Formula; Space group; Case; Method; Remark; Highest Γ-point phonon frequency [cm-1]
tetragonal PdRh₂Cu₄Cr; P-4m2; -; PET-OMat-S (machine-learned potential); without LO-TO splitting; 259
cubic ordered SbP₀.₅As₁.₅Ga; F-43m; -; PBEsol; without LO-TO splitting; 244
rhombohedral NiCu₂Ir₅; R-3m; -; MACE-MPA-0 (machine-learned potential); without LO-TO splitting; 237
trigonal Fr₃HF₂; P-3m1; -; HSEsol; without LO-TO splitting; 684
CrPt6Cu; Fm-3m; -; PET-OMat-S (machine-learned potential); without LO-TO splitting; 214
triclinic MgGe₂O₅; P-1; -; MACE-MPA-0 (machine-learned potential); without LO-TO splitting; 777
orthorhombic ordered Cd₀.₈Hg₀.₂S₀.₈Te₀.₂; Imm2; -; Stillinger-Weber (force field); without LO-TO splitting; 376
orthorhombic GaRhZr; Pnma; -; SevenNet-l3i5 (machine-learned potential); without LO-TO splitting; 241
tetragonal NiPd₂Co₂; I4mm; -; EAM (force field); without LO-TO splitting; 281
Lu2ScO2; I4/mmm; -; PBEsol; without LO-TO splitting; 577
rock-salt YN; Fm-3m; +1.6% biaxial strain in the (110) plane, other dimensions held; LDA; without LO-TO splitting; 195
orthorhombic ordered Mg₁.₅Zn₀.₅Au; Cmmm; -; SevenNet-l3i5 (machine-learned potential); without LO-TO splitting; 238